At the r2SCAN level, HoRhGe2 (space group Immm) shows an absorption cross section per particle volume (C_abs/V) for a small sphere immersed in water, 400 to 700 nm of 14 μm²/μm³ and an absorption cross section per particle volume (C_abs/V) for a small sphere immersed in water, 700 to 1350 nm of 6.6 μm²/μm³.
According to r2SCAN, Y2Pd4GaSi3 (space group P-4m2) has an absorption cross section per particle volume (C_abs/V) for a small sphere immersed in water, 400 to 700 nm of 27 μm²/μm³ and an absorption cross section per particle volume (C_abs/V) for a small sphere immersed in water, 700 to 1350 nm of 6.5 μm²/μm³.
According to r2SCAN, Ca2Pd4Sn3 (space group Cmce) has an absorption cross section per particle volume (C_abs/V) for a small sphere immersed in water, 400 to 700 nm of 30 μm²/μm³ and an absorption cross section per particle volume (C_abs/V) for a small sphere immersed in water, 700 to 1350 nm of 4.6 μm²/μm³.
At the r2SCAN level, TiWB4 (space group Immm) shows an absorption cross section per particle volume (C_abs/V) for a small sphere immersed in water, 400 to 700 nm of 20 μm²/μm³ and an absorption cross section per particle volume (C_abs/V) for a small sphere immersed in water, 700 to 1350 nm of 3.0 μm²/μm³.
At the r2SCAN level, TaRhAu2 (space group I-4m2) shows an absorption cross section per particle volume (C_abs/V) for a small sphere immersed in water, 400 to 700 nm of 8.6 μm²/μm³ and an absorption cross section per particle volume (C_abs/V) for a small sphere immersed in water, 700 to 1350 nm of 4.0 μm²/μm³.
At the r2SCAN level, ScMgGa2 (space group P4/mmm) shows an absorption cross section per particle volume (C_abs/V) for a small sphere immersed in water, 400 to 700 nm of 12 μm²/μm³ and an absorption cross section per particle volume (C_abs/V) for a small sphere immersed in water, 700 to 1350 nm of 5.0 μm²/μm³.
At the r2SCAN level, Pd3CuGa (space group Cmcm) shows an absorption cross section per particle volume (C_abs/V) for a small sphere immersed in water, 400 to 700 nm of 22 μm²/μm³ and an absorption cross section per particle volume (C_abs/V) for a small sphere immersed in water, 700 to 1350 nm of 5.0 μm²/μm³.
At the r2SCAN level, Ti4SiP (space group P4/mcc) shows an absorption cross section per particle volume (C_abs/V) for a small sphere immersed in water, 400 to 700 nm of 15 μm²/μm³ and an absorption cross section per particle volume (C_abs/V) for a small sphere immersed in water, 700 to 1350 nm of 4.7 μm²/μm³.